Simulation summary

Formula, Symmetry, System, Theory, Mean density of states in a window of roughly ±0.2 eV centred on EF [states/eV per atom]
TiWSi4, F222, -, GGA-PBEsol, 0.334
monoclinic Zr₂SiGe, "P2₁/m, No. 11", "(010) surface, 7.7 Å film", GGA-PBEsol, 0.516